According to DFT (r2SCAN), Si_C near the interface of SiO₂ with the polar (0001) and (000-1) faces of 4H-SiC (5.8 Å into 4H-SiC from interface 2 (C face, (0001̄), 4H-SiC/SiO₂), site bonded to 4 Si) (remark: one site in one model; the same calculation in HSE06 missed its lab check) has a position of the +1/0 charge transition level relative to the valence-band maximum of 4H-SiC of 0.11 eV.